Compound & Space group & Functional & Result \\
\hline
C$_5$H$_4$CuN$_3$O & Pnma & r2SCAN+rVV10 shifted to the HSE06 gap & calculated excess of the optical onset over the energy gap 0.05 eV; threshold energy for direct absorption of 10 per micrometer 2.33 eV; direct contribution to the absorption coefficient at 589 nm 0.00 per μm; ideal solar cell efficiency for a 0.5 μm thick absorber with direct absorption only 17.8 % \\
BaLaAgSe$_3$ & Cmcm & r2SCAN+rVV10 & mean atoms-in-molecules (AIM) charge on Ag 0.12 e; mean atoms-in-molecules (AIM) charge on Ba 1.47 e; mean atoms-in-molecules (AIM) charge on La 1.83 e; mean atoms-in-molecules (AIM) charge on Se -1.14 e \\
CaMn3O6 & P21/c & r2SCAN+U & single-crystal elastic constant C46 -2.6 GPa \\
ZnSc$_4$N$_3$ & P6$_3$/mmc & r²SCAN & color coordinate L* 55; CIELAB a* 0.00; b* coordinate in CIELAB colour space -5; C* value in CIELAB color space 5 \\
CoTi$_6$N$_3$ & P2$_1$/m & r²SCAN & average atomic basin volume of cobalt from Bader analysis 20.3 Å^3; average atomic basin volume of titanium from Bader analysis 10.9 Å^3; average atomic basin volume of nitrogen from Bader analysis 11.4 Å^3 \\
Ni$_7$GeP$_2$ & I4/mmm & r²SCAN & optical reflectivity R at 450 nm 52 %; optical reflectivity R at 550 nm 56 %; optical reflectivity R at 633 nm 59 %; optical reflectivity R at 650 nm 60 % \\
cesium cyanate (CsOCN) & Ima2 & r²SCAN & splitting of the top two valence bands 0.00 eV \\
C14H16N2 & P21/c & r2SCAN+rVV10 & single-crystal elastic constant C11 15.1 GPa; single-crystal elastic constant C12 10.8 GPa; single-crystal elastic constant C13 11.7 GPa; single-crystal elastic constant C22 14.6 GPa; single-crystal elastic constant C23 10.0 GPa; single-crystal elastic constant C33 30.3 GPa \\
Ag$_6$Cu$_6$Sb$_4$SeS$_{12}$ & I$\bar{4}$3m & r²SCAN & EFG tensor eigenvalue V$_{zz}$ for Ag 16.2 ×10²¹ V/m²; Ag-site field-gradient asymmetry parameter 0.03; EFG tensor eigenvalue V$_{zz}$ for Cu 0.56 ×10²¹ V/m²; Cu-site field-gradient asymmetry parameter 0.00; Cu quadrupolar coupling constant C$_Q$ (absolute value) 2.96 MHz; frequency of the uppermost Cu NQR line 1.48 MHz \\
half-Heusler LiInSn & - & HSE06 & calculated electronic band gap E$_g$ with SOC included 0.00 eV \\
NbSn & P2$_1$3 & r²SCAN & mean atoms-in-molecules (AIM) charge on Nb 0.65 e; mean atoms-in-molecules (AIM) charge on Sn -0.65 e \\
RbCo2F6 & C2/m & r2SCAN+U & energy above the hull (EAH) 47 meV/atom; mass density 3.57 g/cm³ \\
Ag$_4$Te$_3$Se$_2$ & C2/m & r2SCAN+rVV10 & mean interband ε″ (800–2500 nm) 20 \\
C14 Laves phase YTc$_2$ & - & r²SCAN & imaginary part of the interband dielectric function at 3 eV 18; imaginary part of the interband dielectric function at 5 eV 7.5 \\
Sr$_2$Pt$_4$AlGe$_3$ & P$\bar{4}$m2 & r²SCAN & optical reflectivity R at 450 nm 48 %; optical reflectivity R at 550 nm 59 %; optical reflectivity R at 633 nm 61 %; optical reflectivity R at 650 nm 62 % \\
RaPdF$_6$ & R$\bar{3}$m & r2SCAN shifted to the HSE06 gap & threshold energy for direct absorption of 1 per micrometer 4.59 eV; calculated excess of the optical onset over the energy gap 0.24 eV; threshold energy for direct absorption of 10 per micrometer 5.97 eV; direct contribution to the absorption coefficient at 589 nm 0.00 per μm; ideal solar cell efficiency for a 0.5 μm thick absorber with direct absorption only 0.0 % \\
BiCr3(BO3)4 & R32 & r2SCAN+U shifted to the HSE06 gap & threshold energy for direct absorption of 1 per micrometer 4.63 eV; calculated excess of the optical onset over the energy gap 0.31 eV; threshold energy for direct absorption of 10 per micrometer 4.83 eV; direct contribution to the absorption coefficient at 589 nm 0.00 per μm; ideal solar cell efficiency for a 0.5 μm thick absorber with direct absorption only 0.0 % \\
Li$_3$Y$_2$NpS$_6$ & C2/m & r²SCAN & m$_h$* along b 2.8 m_0; m$_h$* (∥ a) 8.0 m_0 \\
Tl2TiGe3O9 & P63/m & r2SCAN + SOC & spin splitting of the valence band 0.00 meV; valence-band spin-splitting strength α$_v$ 0.00 eV Å; spin splitting of the conduction band 0.00 meV; spin-splitting coefficient α for conduction electrons 0.00 eV Å \\
Mg$_2$Ag$_5$Ga & Pbam & r²SCAN & Ag 4d orbital occupancy per atom 9.8; occupied Ag 4d band centre relative to E$_F$ -5.30 eV; Ga 4s orbital occupancy per atom 1.5; occupied Ga 4s band centre relative to E$_F$ -6.51 eV; Ga 4p orbital occupancy per atom 3.0; occupied Ga 4p band centre relative to E$_F$ -3.19 eV \\
IrPtBi$_4$ & P2/m & r2SCAN+rVV10 & compression modulus 63 GPa \\
C$_{17}$H$_{20}$Br$_2$O & P2$_1$ & r2SCAN+rVV10 & m$_h$* along b 1.4 m_0 \\
Ba$_3$Hf$_2$Se$_7$ & I4/mmm & r2SCAN+rVV10 & compression modulus 59 GPa \\
BaPt2B & Ima2 & r²SCAN & mean atoms-in-molecules (AIM) charge on Ba 1.36 e; mean atoms-in-molecules (AIM) charge on Pt -0.84 e; mean atoms-in-molecules (AIM) charge on B 0.32 e \\